DFT results

* missing In atom with 2 H atoms added, near the boundary of amorphous HfO2 on amorphous In2O3, a-In2O3 side of interface 1, d = 0.8 Å: TASK (remark: one site in one model; the glass itself may hold the carrier; involves a charge at which the stack's own anions bond to each other; the same calculation in HSE06 missed its lab check) (+1/-1) charge transition level above the a-In2O3 VBM 0.24 eV